Q: What does HSE06 give for polar orthorhombic (Pca21) HfO2 with Y on 12.5% of the cation sites, Ge on 6.25% of the cation sites and compensating vacancies on 3.12% of the O sites (stress-free, one quasi-random Hf26Y4Ge2O62 cell, single domain, axis 1 the long one and 3 along the polarization as counted from fluorite) (remark: not checked against measurements)?
A: The piezoelectric tensor component e31 is -1.23 C/m2, the piezoelectric tensor component e32 is -0.95 C/m2, the piezoelectric tensor component e15 is 0.02 C/m2 and the piezoelectric tensor component e24 is 0.63 C/m2.